Compound & Space group & Case & Method & Result \\
\hline
ScTiO2(BO3) & Cc & - & DFT-HSE06 & calculated band gap Eg 4.36 eV \\
K7Mo7O24W & No. 160 & - & DFT-r2SCAN & theoretical density 5.29 g/cm3; decomposition energy (negative if stable) 10 meV atom⁻¹; cohesive energy Ec 5.35 eV per atom; total DOS at the Fermi energy 0.23 per eV per atom \\
CoNiSi4(01-12) slab & No. 166 & ISPIN = 1 & DFT-r2SCAN & surface energy γ 1.46 J m-2 \\
NiO6Rh3 & No. 146 & - & DFT-r2SCAN & total magnetic moment per atom 0.10 μB/atom \\